At the r2SCAN level, Sc2CoZn [P4/mmm] shows a FM stabilisation energy with both spin configurations on a common structure of -18.6 meV per magnetic atom, a change in ferromagnetic stabilization energy per 1% increase in volume of 0.56 meV per magnetic atom, a ferromagnetic moment size normalised to that in the antiparallel configuration of 1.05 and an excess volume ΔV/V of the FM configuration over the antiparallel configuration of 0.15 %.

At the r2SCAN level, Fe2Be [I4/mcm, tetragonal] shows a FM stabilisation energy with both spin configurations on a common structure of 192.9 meV per magnetic atom, a change in ferromagnetic stabilization energy per 1% increase in volume of -0.62 meV per magnetic atom, a ferromagnetic moment size normalised to that in the antiparallel configuration of 1.03 and an excess volume ΔV/V of the FM configuration over the antiparallel configuration of -0.42 %.